First-principles data

We ran HISS on Ru1 Ti1 V2 (space group F$\bar{4}$3m, No. 216) (at p = 3 GPa) (remark: without LO-TO splitting) and found that its ω$_{max}$(Γ) is 315 cm-1.
We ran HSE06 on Tl2AgIrCl6 (space group P-3m1) (lattice fixed to that of Cs2AgIrCl6) (remark: without LO-TO splitting) and found that its ω$_{max}$(Γ) is 316 cm-1.
We ran PBEsol on Mo8 Nb1 Ta1 (space group Cmmm, No. 65) ((001) in-plane biaxial strain of +1%) (remark: without LO-TO splitting) and found that its ω$_{max}$(Γ) is 263 cm-1.
When Pb9 Si1 Sn2 (space group P3m1, No. 156) is calculated with PET-MAD-S 1.6 (machine-learned potential) (remark: without LO-TO splitting), the ω$_{max}$(Γ) is 274 cm-1.
When fluorite-type PtIn$_2$ is calculated with rVV10 (remark: without LO-TO splitting), the ω$_{max}$(Γ) is 126 cm-1.
We ran r2SCAN on N1 Sc1 Zr1 (space group P$\bar{6}$m2, No. 187) ((11$\bar{2}$0) in-plane biaxial strain of +1.5%) (remark: without LO-TO splitting) and found that its ω$_{max}$(Γ) is 529 cm-1.
When Cu1 In4 Ir1 (space group P4/mmm, No. 123) is calculated with PET-OMAD-S (machine-learned potential) (remark: without LO-TO splitting), the ω$_{max}$(Γ) is 174 cm-1.
We ran rVV10 on S3 Se1 Sn2 (space group P$\bar{1}$, No. 2) ((100) in-plane biaxial strain of -0.8%) (remark: without LO-TO splitting) and found that its ω$_{max}$(Γ) is 306 cm-1.
When Co2NiAl3 (space group P4/mmm) (on the lattice of Co2PtAl3) is calculated with MACE-MPA-0 (machine-learned potential) (remark: doubtful: it relaxed to a cell whose proportions differ from the given one's by over 8%; without LO-TO splitting), the ω$_{max}$(Γ) is 288 cm-1.
When ruarsite (RuAsS) is calculated with PBEsol (remark: without LO-TO splitting), the ω$_{max}$(Γ) is 460 cm-1.
We ran PBEsol on Ba1 Ir1 O6 Pd1 (space group P312, No. 149) ((0001) in-plane biaxial strain of -2.4%) (remark: without LO-TO splitting) and found that its ω$_{max}$(Γ) is 683 cm-1.
We ran HSE06 on Al1 Ge1 Ni1 (space group F$\bar{4}$3m, No. 216) (at p = 12 GPa) (remark: without LO-TO splitting) and found that its ω$_{max}$(Γ) is 334 cm-1.
We ran r²SCAN+rVV10 on Mo2SnS6 (space group P-3m1) (on the lattice of Hf2SnS6) (remark: without LO-TO splitting) and found that its ω$_{max}$(Γ) is 356 cm-1.
When Pt2 Si2 Zn1 (space group C2/m, No. 12) is calculated with rev-vdW-DF2 (remark: without LO-TO splitting), the ω$_{max}$(Γ) is 445 cm-1.
We ran r2SCAN on Li2SiTeO6 (space group R3) (remark: without LO-TO splitting) and found that its ω$_{max}$(Γ) is 742 cm-1.
We ran rVV10 on SrBi2O4 (space group C2/m) (+2% uniaxial strain along [001]) (remark: without LO-TO splitting) and found that its ω$_{max}$(Γ) is 629 cm-1.